DFT results

When the etch step (*Ge)3GeF + HCl(g) → (*Ge)2GeClF + *GeH (HCl breaking the Ge-Ge back bond) on hydrogen-terminated germanium (111) with one Ge-H bond per top-layer atom (simulation cell of 1.25 nm²) is calculated with r²SCAN+rVV10 (remark: this method missed its lab check on barriers), the activation barrier relative to the adsorbed reactants is 1.80 eV, the transition-state energy relative to the separated reactants is 1.47 eV and the reverse activation barrier is 1.36 eV.
When a Zn atom (bonded to 5 O; 3.61 Å from the defect) at interstitial H (charge -1; as H on metal; nearest metals In at 1.8 Å, In at 2.9 Å, Zn at 3.3 Å, In at 3.4 Å and Zn at 3.5 Å) in low-density amorphous InGaZnO4 (5.24 g/cm³) is calculated with DFT-r2SCAN (remark: not checked against measurements; a learned potential made the glass; usually not the lowest form at this charge; without the cell's charged background, about 0.2 eV higher per unit of positive charge; with the core hole its sign may differ), the initial-state Zn 1s binding energy relative to the average for zinc in the defect-free film is -0.21 eV and the initial-state Zn 1s core-level binding energy shift relative to the same atom in the defect-free structure is -0.25 eV.
We ran r²SCAN+rVV10//rev-vdW-DF2 on MoCl5* + B* → MoCl4* + BCl* over Mo(110) at an B precoverage of 23.2 per nm² (in-plane cell area 1.12 nm²) (remark: the same calculation in rev-vdW-DF2 missed its lab check on clean surfaces' barriers; the barrier may be too low, as DFT didn't follow the whole path; DFT didn't follow the whole path) and found that its ΔE‡ from the separately adsorbed reactants is 0.39 eV.
We ran optB88-vdW//r²SCAN+rVV10 on the reaction AlMe2(OiPr) → AlC4H10O* + CH3* (AlMe2(OiPr) = isopropoxodimethylaluminium) at a full inhibitor layer of acetic acid (bound by AcOH → C2H3O2* + ½ H2; 7.4 per nm²) on clean (110) facet of W (A = 1.48 nm² per cell) (remark: not checked against measurements; from a constrained structure, not a true saddle) and found that its transition-state energy relative to the separated reactants is 6.36 eV, its activation energy from the adsorbed state is 7.86 eV and its ΔETS, inhibited minus uninhibited surface, each at its best site is 8.90 eV.
We ran RPBE//rev-vdW-DF2 on adsorbed layer of Al atoms on Cu(111) (in-plane cell area 0.9 nm²) (remark: not checked against measurements) and found that its average formation energy per adsorbate at a coverage of 1.1 nm⁻², relative to bulk Al is 0.49 eV, its average formation energy per adsorbate at a coverage of 13.3 nm⁻², relative to bulk Al is -0.24 eV, its average formation energy per adsorbate at a coverage of 15.5 nm⁻², relative to bulk Al is -0.15 eV and its average formation energy per adsorbate at a coverage of 17.7 nm⁻², relative to bulk Al is -0.06 eV.
When a substitutional S impurity at the O site (SO) in alpha-quartz silica in P3_221, trigonal (M_tot = 0 μ_B at q = +2, M_tot = 1 μ_B at q = +1) is calculated with DD-r²SCAN (remark: it has rearranged away from the named sites; the same atoms are lower as another defect; a lower electronic state was found; such values missed their lab check), the relaxation energy in charge state +2, from the equilibrium geometry of charge state +1 is 2.66 eV and the relaxation energy in charge state +1, from the equilibrium geometry of charge state +2 is 4.07 eV.
When Ag adatom on freestanding h-BN (monolayer) with a four-atom pore, made by removing one N and its three neighbours, with all 6 rim atoms replaced by O (transition-state structure for through-plane migration across the sheet) is calculated with r²SCAN+rVV10, the atom-to-midplane distance of the sheet is 0.00 Å, the q_Bader(Ag) is 0.25 e, the site-projected moment of Ag (Hirshfeld scheme) is 0.46 μB, the N↑ − N↓ is 1 μB, the shortest Ag–O distance d_min is 2.58 Å and the shortest Ag–B distance d_min is 2.96 Å.
We ran PBE0-D3(BJ)//ωB97X-D3(BJ) on gaseous HCHO (name: formaldehyde) and found that its vertical ionization energy is 10.76 eV and its adiabatic ionization energy is 10.67 eV.
When a Ge vacancy (VGe) in zinc-blende Si0.5Ge0.5 (an ordered alloy, charge -2, spin 1, about D2d symmetry) is calculated with PBEsol on HSE06 geometries (remark: a lower, rearranged state exists; the state is in doubt), the sum of Ge atomic spin populations is 0.72 electrons and the sum of Si atomic spin populations is 1.28 electrons.
When the gas-phase DEA reaction InH2(NiPr2) + e⁻ → InH(NiPr2) + H⁻ is calculated with B2GP-PLYP-D3(BJ)//ωB97X-D3(BJ) (remark: not checked against measurements), the thermochemical reaction threshold ΔE(0 K) is 2.42 eV.
When BaCd2 in Imma, orthorhombic (relaxed using the r2SCAN functional, a the shortest axis and c the longest) is calculated with HSE06 + Boltzmann transport with a constant relaxation time (remark: the same calculation in r2SCAN missed its lab check on Hall coefficients for a constant mean free path; the mean Hall coefficient's sign depends on the scattering that is assumed), the 295 K ordinary Hall coeff. (low field, B along a, − for electrons, + for holes) is -3.62 ×10⁻¹⁰ m³/C, the ordinary low-field Hall coefficient RH for B ∥ b at 295 K (negative for electrons) is 13.8 ×10⁻¹⁰ m³/C, the initial slope dρ_H/dB of the ordinary Hall resistivity at 295 K for B ∥ c (negative if electron-like) is 2.12 ×10⁻¹⁰ m³/C and the low-field ordinary Hall constant at 295 K, averaged over field directions (positive if hole-like) is 4.08 ×10⁻¹⁰ m³/C.
We ran r²SCAN on HSE06 geometries on the N–N complex (N_i–N_i) in monoclinic hafnium oxide (charge -1, spin 1/2, about Ci symmetry, nucleus: Hf with 7 O at 2.09 to 2.35 Å and 2 N at 2.12 to 2.82 Å, 2.12 Å from the atom with the most spin, mean of 2 alike) (remark: hardly checked against measurements for such a metal; the orbital term is left out, and may be large; the isotropic part lacks core polarization) and found that its A_iso(¹⁷⁷Hf) is 101 MHz and its ¹⁷⁷Hf anisotropic hyperfine parameter b (A∥ = a + 2b) is 10.4 MHz.
When the reaction Ni(CH2CHCH2)2* → Ni(CH2CHCH2)* + CH2CHCH2* on Ni/Si-terminated NiSi(111) is calculated with optB88-vdW//rev-vdW-DF2 (remark: this method puts whole depositions too far uphill), the reaction energy for separately adsorbed reactants and products is -1.61 eV.
We ran DFT-HSE06 on W on Hf's site in HfZrO4 in Pc (net spin 2 μB at charge -2 and 1 μB at charge -3) (remark: one charge is never the lowest (negative U); such values missed their lab check) and found that its relaxation energy in charge state -2, from the equilibrium geometry of charge state -3 is 1.26 eV, its electron–phonon coupling strength (Huang–Rhys factor) in charge state -2, from the geometry of charge state -3 is 55, its effective phonon energy ħΩ in charge state -2, along the -2/-3 configuration coordinate is 19 meV and its effective phonon energy ħΩ in charge state -3, along the -2/-3 configuration coordinate is 17 meV.
We ran r²SCAN on HSE06 geometries on Zn on Si's site next to Zn on Si's site in diamond cubic Si in Fd-3m (charge 0, spin 1, about D3d symmetry, nucleus: Si with 3 Si at 2.34 to 2.36 Å and 1 Zn at 2.38 Å, with the most spin, mean of 6 alike) (remark: the ground state is unsure; probably depends on the cell's size) and found that its ∫(ρ↑ − ρ↓) dV over the atom's Voronoi cell is 0.101 electrons.
When a Cu interstitial defect (Cu_i) in c-boron nitride is calculated with r²SCAN with HSE06 band edges (remark: a lower state may be missing), the most positive stable charge is 2 e and the q_min (lowest stable charge state) is -1 e.
We ran DFT-HSE06 on a single Sb adatom on a suspended Sb monolayer with the buckled hexagonal structure (remark: such values missed their lab check) and found that its (+/0) CTL above the VBM is -0.14 eV, its (+/0) CTL below the CBM is 1.94 eV, its defect level ε(+1/0) with respect to the vacuum level is -5.38 eV, its (0/-) CTL above the VBM is 1.35 eV, its (0/-) CTL below the CBM is 0.45 eV and its defect level ε(0/-1) with respect to the vacuum level is -3.89 eV.
We ran DFT-HSE06 on the B–C complex (B_Si–C_i) in 4H-silicon carbide (4H polytype, charge 0, spin 1/2, on the hexagonal site of Si, about Cs symmetry, nucleus: Si with 4 C at 1.86 to 1.89 Å, 2.65 Å from the atom with the most spin, mean of 2 alike) (remark: the isotropic part lacks core polarization) and found that its ²⁹Si A-tensor principal component of least magnitude is -68.6 MHz, its ²⁹Si hyperfine parameter A2 (principal values ordered by magnitude) is -69.5 MHz and its ²⁹Si A-tensor eigenvalue of greatest magnitude is -79.4 MHz.
When TaCl2⁻ formation by electron attachment to gas-phase TaCl2Br with loss of a neutral bromine atom is calculated with PBE0-D3(BJ)//ωB97X-D3(BJ) (remark: not checked against measurements; a ground state's spin is unsure), the thermochemical reaction threshold ΔE(0 K) is 2.72 eV.
When a C interstitial defect (C_i) in rhodium silicide (RhSi) in Pnma, orthorhombic is calculated with DFT-PBEsol (remark: not checked against measurements), the E_f − E_f,min for C sites, Rh-rich limit bounded by zero native defect formation energy is 1.69 eV, the E_f − E_f,min for C sites, Si-rich limit bounded by zero native defect formation energy is 1.00 eV and the formation energy relative to the most stable C site, at the midpoint of the chemical potential range is 0.18 eV.
When the rupture of the Si–F bond in Si(OH)F2-F by hydrolysis in aqueous medium with HF as promoter (plus 3 explicit H2O, etchant conc. 1 M, proceeding associatively) is calculated with ωB97M-V/SMD//B3LYP-D4 (remark: this method missed its lab check), the effective activation Gibbs energy at 25 °C (maximum rise above the lowest preceding minimum, reactants and off-path minima included) is 67.5 kJ mol⁻¹, the log10(k_Eyring/s⁻¹) per bond at 25 °C with 1 mol/L etchant is 1.0 and the log10 of the dilute-limit bimolecular TST rate constant per bond in M⁻¹ s⁻¹ at 25 °C is 5.4.
When wurtzite ZnO with Na on 4.17% of the cation sites and Sc on 4.17% of the cation sites (stress-free, one quasi-random Zn44Na2Sc2O48 cell, lowest unconstrained path found for polarization reversal in 48 formula units) is calculated with HSE06 on r²SCAN+rVV10 geometries, the calculated electronic band gap (at the transition state) is 2.68 eV.
When one N atom replacing one O atom in amorphous In-Zn oxide (In:Zn atomic ratio 2:1) (at an O site originally bonded to Zn at 1.87 Å, In at 2.04 Å, Zn at 2.05 Å) is calculated with DFT-HSE06 (remark: a learned potential made the glass; not checked against measurements, and a related check on crystals missed; a single hole may be bound too weakly; one site in one model), the (+/0) CTL below the CBM is 0.26 eV, the (0/-) CTL below the CBM is 0.07 eV, the (+/0) CTL above the VBM is 1.58 eV and the (0/-) CTL above the VBM is 1.76 eV.
When Cu on Zn's site next to a vacancy of O in wurtzite ZnO in P63mc (charge +2, spin 1/2, about Cs symmetry, nucleus: Cu with 3 O at 1.85 to 1.89 Å, part of the defect and with the most spin) is calculated with DD-PBE0 on HSE06 geometries (remark: transition-metal guests' couplings missed their lab check; much of the isotropic part may be the PAW potential's error; the orbital term is left out, and may be large), the ⁶³Cu isotropic hyperfine constant is -243 MHz.
We ran DFT-HSE06 on a single water molecule incorporated molecularly or as two hydroxyl groups in amorphous indium gallium zinc oxide (In:Ga:Zn = 4:1:1) (at a site beside a void where it rests at charge 0 as two hydroxyls, with O bonded to Zn at 2.08 Å, In at 2.26 Å, In at 2.26 Å, and O bonded to In at 2.09 Å, In at 2.17 Å, Fermi level at the conduction band minimum, against water vapour) (remark: a learned potential made the glass; not checked against measurements, and a related check on crystals missed; without dispersion; one site in one model) and found that its formation energy in charge state 0 is -0.79 eV.
When Sr4Hf3O10 in the Ruddlesden-Popper structure (stress-free, space group P21/c, the ideal Ruddlesden-Popper cell's axes a ≤ b, single domain at 0 K and fixed strain) is calculated with DFT-PBEsol (remark: not checked against measurements; the Ruddlesden-Popper cell can't hold tilts that may lower it), the effective k value along b over ±1 MV/cm is 29.4, the field-induced polarization along b at 1 MV/cm is 2.51 μC cm⁻² and the ESD at 1 MV/cm along b is 1.26 J/cm³.
When a metal with a share of the trapped electrons at an O vacancy (charge 0) in a-InGaO (In:Ga = 1:1) is calculated with LAK on r²SCAN geometries (remark: such values missed their lab check, which had only other elements; a learned potential made the glass; some sites may ionize in a larger cell; some sites aren't minima in HSE06; some sites include a lasting rearrangement of the glass), the average absolute ¹¹⁵In quadrupole coupling constant C_Q over 17 sites occupied by In is 295 MHz, the minimum magnitude of the ¹¹⁵In quadrupolar coupling constant C_Q over 17 In sites is 166 MHz, the max abs(C_Q) for ¹¹⁵In over 17 sites where that atom is In is 422 MHz, the 1σ variation over 17 In sites in the unsigned ¹¹⁵In NMR quadrupolar coupling C_Q is 67 MHz, the ¹¹⁵In C_Q magnitude (mean of the 12 sites with 4 O neighbors) is 293 MHz and the ¹¹⁵In C_Q magnitude (mean of the 3 sites with 5 O neighbors) is 276 MHz.
We ran DFT-r2SCAN on N on O's site in amorphous Ga-Zn oxide (Ga:Zn = 2:1) (charge -1, as a nitride ion, with N bonded to Ga at 1.86 Å, Ga at 1.90 Å, Zn at 2.03 Å, Zn at 2.05 Å) (remark: a learned potential made the glass) and found that its wavenumber of the highest harmonic normal mode of the defect in a frozen host is 736 1/cm and its AIM charge q(N) of that atom is -1.58 e.
When CsCl-type LaIn is calculated with r²SCAN + Boltzmann transport with electron-phonon scattering (remark: this method missed its lab check; the lattice has imaginary phonons at 295 K in one or more functionals), the phonon-limited electrical resistivity at 295 K is 50.4 uOhm cm and the electron mean free path at 295 K, ρλ/ρph is 6.40 nm.
When gaseous GaH2(NH2)⁻ (doublet, anion of: amidodihydridogallium) is calculated with ωB97X-D3(BJ) (remark: the ion is at best metastable), the ZPE correction is 0.992 eV, the lowest harmonic frequency is 192 1/cm and the maximum harmonic vibrational wavenumber is 3602 1/cm.
When a substitutional Ge impurity at the Ga site (GeGa) in wurtzite gallium nitride (+1 charge state, 1 × 10²⁰ defects per cm³, excluding scattering by free carriers, isotropic average) is calculated with r²SCAN + T-matrix and Boltzmann transport (remark: this method missed its lab check on dopants that give free carriers; the defect's scattering is probably a little low), the lattice thermal conductivity suppression (1 − κL/κL,0) at room temperature is 12 % and the 300 K thermal resistivity rise due to defects is 0.56 m K/kW.
When cyclo[CCHCHCHCHCH] adsorbed on Si-terminated tetragonal MoSi2(112) precovered with 16.9 Si per nm² (in-plane cell area 1.24 nm²) is calculated with optB88-vdW//rev-vdW-DF2 (remark: the same calculation in rev-vdW-DF2 missed its lab check on clean surfaces; the surface itself rearranges; the layer rearranges into a lower form than its reference; the layer has a lower arrangement that the search missed), the formation energy with CH4(g) and H2(g) as reference states is 5.37 eV and the ΔΔE_ads vs. clean surface (positive = weaker binding) is -0.17 eV.